Computed values

1. the reaction SiH4* → SiH3* + H* on Ru(0001) precovered with 11.8 F per nm², 1.02 nm² cell: harmonic transition-state theory on optB88-vdW//rev-vdW-DF2 (remark: the same calculation in rev-vdW-DF2 missed its lab check on clean surfaces' barriers; an adsorbed state may be short-lived; the barrier may be too high, as the path starts above the reactants' lowest state; the layer rearranges into a higher form than its reference, and a lower one may exist; a lower path, on which other bonds change too, may exist; the barrier may be too low, as DFT didn't follow the whole path) log10 of the reverse rate constant in s⁻¹ at 300 °C, per site at unit coverages 6.0
2. the reaction HCHO* → CH2* + O* on Ir(111) precovered with 7.8 Cl per nm², 1.03 nm² cell: harmonic transition-state theory on RPBE//rev-vdW-DF2 (remark: the layer rearranges into a higher form than its reference, and a lower one may exist; the barrier may be too high, as the path starts above the reactants' lowest state; the search may have missed a lower arrangement of the layer; a lower path, on which other bonds change too, may exist) log10 of the reverse rate constant in s⁻¹ at 300 °C, per site at unit coverages 0.5